{"compound": "SrAl(BO3)F2", "space_group": "P-62c", "system": "(10-12) surface", "method": "r2SCAN", "ionization energy [eV]": 6.5}
{"compound": "Ba₃SiO", "space_group": "Pnma", "system": "(100) surface", "method": "r2SCAN", "ionization energy [eV]": 1.7}